DFT results

A Si-on-P substitution in Al4PAsSb2 (Amm2, No. 38) (substitution level 1/4) was studied in PBEsol, where its energy of substitution equals 1.81 eV.

Within PBEsol, a P-on-N substitution (next to 2 Al, 3 In and 1 Sc) in Sc2In3AlN6 (P2/m, No. 10) (substitution level 1/12) is found to have an energy of substitution of 2.33 eV.

Within r²SCAN, a Se-on-P substitution in CaNi4AsP2 (P4/mmm, No. 123) (substitution level 1/8) is found to have an energy of substitution of 0.62 eV.

A P-on-O substitution in Li5AuO4 (C2/m, No. 12) (substitution level 1/16) was studied in MACE-MPA-0 (machine-learned potential), where its energy of substitution equals 5.12 eV.